Computed values

monoclinic Sn₂SeSO₁₀ in C2, #5 was studied in PBEsol+D3(BJ) (remark: doubtful: it includes the strain energy of another functional's geometry), where its energy of mixing from SnSO5 and SnSeO5 in the C2/c structure equals 4.452 meV/atom.